Within CAM-B3LYP, trigonal Ba₃Au₂Hg₂Sb₄ [P3̄m1] (remark: doubtful) is found to have a computed Eg (direct) of 1.315 eV.
monoclinic LiNb₁₃O₃₃ [C2/m] was studied in r2SCAN, where its computed Eg (direct) equals 2.669 eV.
Within GW (G0W0 from r2SCAN), monoclinic La₂Sc₃GaN₆ [Pm] (cell parameters taken from Y₂Sc₃GaN₆) is found to have a computed Eg (direct) of 0.387 eV.
monoclinic C₁₀H₆O₆ [C2/c] (pressurized to 1 GPa) was studied in PBEsol+D3(BJ), where its computed Eg (direct) equals 2.304 eV.